Computed values

monoclinic WBa₃O₆ (space group P2₁/c), (010) slab by learned potential, on a structure that it relaxed and DFT didn't → hydrogen adsorption energy predicted by a machine-learning interatomic potential on a structure optimised by the potential rather than by DFT 0.61 eV